First-principles data

The (112̄0) surface plane of Cu₄Ag₃ (R3̄m) (4.1 Å thick layer) was studied in r²SCAN (remark: doubtful: the k-mesh, or the interpolation on it, may be too coarse), where its density of states within about 0.2 eV of the Fermi level equals 0.253 states/eV per atom.

The (100) surface plane of Sr₂Sb₂Te (I4/mmm) (8.6 Å thick layer) was studied in v2-sregTM, where its theoretical smallest direct gap equals 0.513 eV.

Ga_Al (next to 9 Al and 3 Cu) in Al₃CuTi₄ (P3m1) (1 in every 12 substituted) was studied in r²SCAN, where its substitution energy equals 0.19 eV.

SnY₂Te₄ (C2/m) was studied in HSE06, where its theoretical smallest direct gap equals 1.512 eV and its hole mass (harmonic mean over directions) equals 0.527 m_e.

Cr_Bi (next to 3 Bi) in sulphotsumoite (Bi₃Te₂S) (1 in every 18 substituted) was studied in MS0 (remark: doubtful: the moment doesn't fit the electron count, so bands are partly filled on this k-mesh), where its net spin moment of the cell equals 3.231 μB and its largest spin moment on one atom equals 3.699 μB.

Within HSE06, the (110) surface plane of ordered MgIn₀.₇₅Ga₀.₂₅ (P4/mmm) (4.5 Å thick layer) (remark: doubtful: it includes the strain energy of another functional's geometry) is found to have a surface energy of 0.64 J/m2.

Within PBEsol, Cs3RbSc4S8 (R3m) is found to have a mean electronic relative permittivity of 6.051 and a long-wavelength refractive index (mean over directions) of 2.460.

Within SCAN+rVV10, VMo₂S₃Se₃ (Cm) is found to have a density of states within about 0.2 eV of the Fermi level of 0.365 states/eV per atom.

Within HISS, Zn_Mg in SnPb₂MgS₄ (P1̄) (1 in every 4 substituted) (remark: doubtful: the cells may differ in a second way, such as a distortion that only some of them made, so their differences needn't come from the stated change) is found to have a theoretical widest gap near the Fermi level of 2.026 eV and a theoretical gap between filled and empty levels of 2.026 eV.

Within PBEsol, Pb₄Si₄Ge₃C₅ (Imm2) (remark: doubtful: the cell and its end members may not have kept one structure) is found to have an energy of mixing from PbSiGe2 and PbSiC2 in the Amm2 structure of 64.60 meV/atom.

Within HSE06, V_In× (site 1 of 4) in a sheet of GaIn₂TeSe₂ (supercell of 36 atoms) (remark: doubtful) is found to have an ionization potential of 5.46 eV.

Within r²SCAN, the (100) surface plane of ScSeS (P2₁) (7.4 Å thick layer) is found to have a mean distance to the nearest neighbour of 2.427 Å, a distance between the film's outermost nuclei of 6.300 Å and a shortest distance between two atoms of 2.368 Å.

Within HSE06, the (0001) surface plane of Mo₂W₄Ta₃ (P3̄m1) (16.5 Å thick layer) is found to have a theoretical band gap of 0.00 eV.

Within HSE06, the (110) surface plane of ZnLiNaSe₂ (C2/m) (3.8 Å thick layer) is found to have an electron affinity of 2.27 eV.

Within r²SCAN, Co_Nb in A15 AlNb₃ (Pm3̄n) (1 in every 24 substituted) is found to have a density of states within about 0.4 eV of the Fermi level of 1.080 states/eV per atom.

V_N× (next to 6 Cr) in Cr₂Hf₄CN₅ (P3̄m1) (supercell of 48 atoms) was studied in r²SCAN, where its density of states within about 0.4 eV of the Fermi level equals 0.239 states/eV per atom, its spin polarisation near the Fermi level equals -23.50 % and its largest spin moment on one atom equals 2.503 μB.